{"formula": "stannite-type copper zinc germanium sulfide", "case": "cobalt replacing germanium, 1-in-4 replacement", "experiment": "undoped Cu2ZnGeS4 (stannite, I-42m): band gap = 2.25 eV (300 K, direct)", "xc": "r2SCAN0", "remark": "doubtful", "computed widest band gap in the vicinity of the Fermi level [eV]": 1.696, "net spin magnetization integrated over the cell [Bohr magnetons]": 3}
{"formula": "Cu2ZnSiSe4", "sg": "Pmn21", "experiment": "band gap = 2.2 eV (wurtz-stannite, indirect, E parallel to c, extrapolated to 0 K)", "xc": "DFT-HSE06", "computed widest band gap in the vicinity of the Fermi level [eV]": 1.695, "computed energy separation between the highest filled and lowest empty states [eV]": 1.695}
{"formula": "3R-molybdenum disulfide", "sg": "R3m, rhombohedral", "case": "iodine replacing sulfur (site 2 of 2), 1-in-32 replacement", "xc": "vdW-DF", "computed widest band gap in the vicinity of the Fermi level [eV]": 0.767, "computed energy separation between the highest filled and lowest empty states [eV]": 0.000}
{"formula": "Al₆C₃N₂", "sg": "R3̄m, rhombohedral", "xc": "HSEsol", "computed widest band gap in the vicinity of the Fermi level [eV]": 0.359, "computed energy separation between the highest filled and lowest empty states [eV]": 0.359}